- tetragonal LaYV2O8 [I-4m2, #119], pressure: 6 GPa: r²SCAN lowest ω_opt(Γ) (< 0 if imaginary) -30.17 cm⁻¹, mean electronic dielectric constant ε_∞ 4.035, directionally averaged long-wavelength refractive index 2.009, extraordinary minus ordinary refractive index 0.184